First-principles data

According to HSE06, BaIn2O2 in I41/amd, #141 has an E_f of -1.0 eV per atom.

According to r²SCAN, MgHg2Zn3Te6 in P3m1, #156 (-3.6% uniaxial strain along [0001], other dimensions held) (remark: without LO-TO splitting) has an ω_max(Γ) of 289 cm^-1.

At the PBEsol level, Ti2CAs in R3m, #160 (remark: doubtful) shows a Drude ħω_p (c-axis component) of 5.106 eV and a ρ × λ parallel to the c axis of 8.668 10⁻¹⁶ Ω m².

At the HSE06 level, Au2SbTe in Amm2, #38 shows a density of states N(E) averaged over approximately EF ± 0.2 eV of 0.325 states/eV per atom and a Fermi velocity averaged over the Fermi surface of 8.911 10⁵ m/s.

At the r²SCAN level, CdPb2Se3 in P-3m1, #164 (on the lattice of MgPb2Se3) (remark: without LO-TO splitting) shows an ω_max(Γ) of 162 cm^-1.

At the MACE-MPA-0 (machine-learned potential) level, Y3NiAg2 in P4/mmm, #123 shows a bulk modulus B of 67 GPa.

At the PET-OMat-S+D3(BJ) (machine-learned potential) level, GaAl2N3 in P4/nmm, #129 (-1.2% biaxial strain in the (110) plane) shows an energy relative to the unstrained structure of 3.592 meV per atom and an average in-plane normal stress (+ tensile, − compressive) of -5.705 GPa.

According to LAK, VTaCB in P-6m2, #187 has a mean atomic volume of 13 Å³/atom.